Simulation summary

the hydrolysis of the Si-Si bond in SiH₂(OH)-SiF₃ (a cluster model of silicon) in aqueous solution (3 further explicit waters, in pure water, associative path) was studied in ωB97M-V/SMD//B3LYP-D4 (remark: this method missed its lab check), where its electronic energy of the fourth transition state relative to the separated reactants (2 H transfers) equals -6.7 kJ/mol and its product complex (PC) electronic energy relative to infinitely separated reactants equals -146.6 kJ mol⁻¹. the NH₃-assisted SiF₃-NHSiH₃ + H2O reaction (aqueous Si–N cleavage, silicon nitride cluster model) (3 further explicit waters, etchant at 1 mol/L, associative path) was studied in ωB97M-V/SMD//B3LYP-D4 (remark: this method missed its lab check), where its Eel(TS4, H transfer) − Eel(separated reactants) equals -72.4 kJ mol⁻¹, its ΔEel for separated reactants → Int4 (adduct) equals -79.1 kJ mol⁻¹, its ΔE_elec of TS5 (Si-N bond rupture) relative to infinitely separated reactants equals -75.0 kJ mol⁻¹ and its product complex (PC) electronic energy relative to infinitely separated reactants equals -133.4 kJ mol⁻¹. Si–C bond cleavage in Si(OH)₃-CH₂SiH₃ (SiC or SiCO cluster model) via acid hydrolysis with H₃O⁺ in water (3 further explicit waters, etchant at 1 mol/L, dissociative path) was studied in ωB97M-V/SMD//B3LYP-D4 (remark: this method missed its lab check; no saddle was found, so a constrained structure stands in for it; probably too high, as the hydronium must stay beside the bond), where its electronic energy of the fourth transition state relative to the separated reactants (Si-O forms) equals 71.1 kJ/mol. Within ωB97M-V/SMD//B3LYP-D4, the aqueous cleavage of the Si-Sn bond of SiF3-SnH3 (a cluster model of SiGeSn) by HF (3 further explicit waters, etchant at 1 mol/L, associative path) (remark: this method missed its lab check) is found to have an Eel(TS4, H transfer) − Eel(separated reactants) of -13.3 kJ mol⁻¹ and a product complex (PC) electronic energy relative to infinitely separated reactants of -132.9 kJ mol⁻¹. the attack of aqueous HF₂⁻ that breaks the Si–Si bond of the Si cluster model SiH₃-SiH₃ (3 further explicit waters, etchant at 1 mol/L, associative path) was studied in ωB97M-V/SMD//B3LYP-D4 (remark: this method missed its lab check), where its electronic energy of the fourth transition state relative to the separated reactants (2 H transfers) equals 38.1 kJ/mol and its product complex (PC) electronic energy relative to infinitely separated reactants equals -132.3 kJ mol⁻¹.